Simulation summary

MoFe3Ir12 intermetallic (P4/mmm) was studied in MACE-MPA-0 (machine-learned potential) (remark: not the ground state), where its Hill shear modulus equals 198.4 GPa, its Young's modulus (Voigt–Reuss–Hill average) equals 492.5 GPa, its C11 equals 528.1 GPa, its C12 equals 212.1 GPa, its C13 equals 213.5 GPa and its C33 equals 517.3 GPa.
Within MACE-MPA-0 (machine-learned potential), ZnGeN2 (zinc germanium dinitride) (I-42d) is found to have a Hill shear modulus of 94.04 GPa, a Young's modulus (Voigt–Reuss–Hill average) of 237.9 GPa, a C11 of 242.2 GPa, a C12 of 133.6 GPa, a C13 of 134.5 GPa and a C33 of 230.8 GPa.
Ru4FeIr4 intermetallic (I4/mmm) was studied in PET-OMat-S (machine-learned potential), where its Hill shear modulus equals 204.4 GPa, its Young's modulus (Voigt–Reuss–Hill average) equals 461.2 GPa, its C11 equals 508.9 GPa, its C12 equals 1.58 GPa, its C13 equals 109.7 GPa and its C33 equals 401.1 GPa.
Fe4Ni5PtCu2 intermetallic (I4/mmm) was studied in EAM (force field), where its Hill shear modulus equals 56.83 GPa, its Young's modulus (Voigt–Reuss–Hill average) equals 151.2 GPa, its maximum zone-centre phonon frequency ω_max of the modelled cell equals 295.6 1/cm, its E_mix (ref. Fe2Ni3Cu and Fe2Pt3Cu, both P4/mmm) equals -15.79 meV/atom and its ν_VRH equals 0.331.